Computed values

When the (110) surface of RhCu8 [I4/mmm] (10.7 Å film) is calculated with PET-MAD-S 1.6 (machine-learned potential), the surface energy is 1.77 J/m2. We ran r²SCAN on the (0 1 0) face of orthorhombic SnSi3CGe3 [#38] (16.5 Å film) (remark: doubtful: it includes the strain energy of another functional's geometry) and found that its surface energy is 0.43 J/m2. When the (11-20) face of rhombohedral YAlCO [#166] (6.9 Å film) is calculated with r2SCAN+D3(BJ)-ATM, the surface energy is 1.98 J/m2. We ran HSE on the (1 0 0) face of tetragonal Pd3Au [#139] (7.9 Å film) (remark: doubtful: it includes the strain energy of another functional's geometry) and found that its surface energy is 1.39 J/m2. We ran GGA-PBEsol on the (10-10) face of hexagonal Hf3Ir2CuAl3 [#189] (12.4 Å film) and found that its surface energy is 2.37 J/m2. When the (010) surface of Ba2SrAl2As4 [C2/m] (6.2 Å film) is calculated with HSE12s (remark: doubtful: it includes the strain energy of another functional's geometry), the surface energy is 0.88 J/m2. When the (001) surface of Y2C [Fd-3m] (5.1 Å film) is calculated with r2SCAN+SOC, the surface energy is 0.92 J/m2. We ran r2SCAN+SOC on the (11-20) face of hexagonal TaMo2CN2 [#187] (5.8 Å film) (remark: doubtful: it includes the strain energy of another functional's geometry) and found that its surface energy is 3.08 J/m2. We ran r²SCAN on the (1 1 0) face of tetragonal HfTiMoCu [#99] (9.1 Å film) and found that its surface energy is 2.10 J/m2. When the (10-10) face of hexagonal GaAl2C [#194] (7.9 Å film) is calculated with MACE-MPA-0 (machine-learned potential), the surface energy is 1.14 J/m2. When the (1 0 1) face of tetragonal MgHf2Ir3 [#123] (9.0 Å film) is calculated with LDA (remark: doubtful: it includes the strain energy of another functional's geometry), the surface energy is 2.86 J/m2. When the (1 0 0) face of orthorhombic RhPtGe2 [#31] (9.1 Å film) is calculated with r2SCAN+rVV10 (remark: doubtful: it includes the strain energy of another functional's geometry), the surface energy is 1.90 J/m2. We ran r²SCAN on the (1 1 0) face of tetragonal TaPdZn2 [#123] (4.1 Å film) and found that its surface energy is 1.70 J/m2. When the (0 1 0) face of orthorhombic HfPt3Pd4 [#71] (8.0 Å film) is calculated with r²SCAN, the surface energy is 2.03 J/m2. We ran PBEsol+D3(BJ) on the (110) surface of Ga3PAs2 [Cmc21] (11.6 Å film) (remark: doubtful: it includes the strain energy of another functional's geometry) and found that its surface energy is 0.93 J/m2. We ran LDA on the (1 0 0) face of tetragonal LaAg2Zn2 [#139] (6.4 Å film) (remark: doubtful: it includes the strain energy of another functional's geometry) and found that its surface energy is 1.11 J/m2. We ran HISS on the (1 1 0) face of tetragonal Pd8Cu [#139] (11.5 Å film) (remark: doubtful: it includes the strain energy of another functional's geometry) and found that its surface energy is 1.42 J/m2. When the (1 0 0) face of tetragonal PtPb2 [#140] (13.9 Å film) is calculated with LDA (VWN) (remark: doubtful: it includes the strain energy of another functional's geometry), the surface energy is 0.61 J/m2. We ran GGA-PBEsol on the (1 0 0) face of monoclinic YAu3Ga2 [#12] (7.6 Å film) and found that its surface energy is 1.19 J/m2. We ran MEAM (force field) on the (11-20) surface of MnFe4Co [P3m1] (4.9 Å film) and found that its surface energy is 2.18 J/m2. We ran SevenNet-l3i5 (machine-learned potential) on the (11-20) surface of PtCoGe [P3m1] (4.0 Å film) and found that its surface energy is 1.30 J/m2. We ran r²SCAN on the (1 0 1) face of tetragonal NiAu4Cu5 [#123] (11.0 Å film) and found that its surface energy is 1.46 J/m2. We ran HSE12s on the (10-11) face of rhombohedral CoPd [#166] (9.1 Å film) (remark: doubtful: it includes the strain energy of another functional's geometry) and found that its surface energy is 1.01 J/m2. When the (110) surface of TlInF3 [C2/m] (8.4 Å film) is calculated with LDA (remark: doubtful: it includes the strain energy of another functional's geometry), the surface energy is 0.36 J/m2.